Simulation summary

BiSbSeTe₂ [Cm, monoclinic], nanosheet, 1 layer
functional: rVV10
electron affinity χ: 4.65 eV

KAs [P212121], (001) surface, 5.8 Å film
functional: DFT-PBEsol
electron affinity χ: 1.15 eV

ordered Cd₀.₄Zn₀.₆S₀.₂Se₀.₈ [C2, monoclinic], (100)-oriented surface, 18.2 Å film
functional: DFT-PBEsol
electron affinity χ: 4.66 eV

Al₃Ga₂InP₆ [C2, monoclinic], (100)-oriented surface, 11.7 Å film
functional: DFT (LDA)
electron affinity χ: 4.51 eV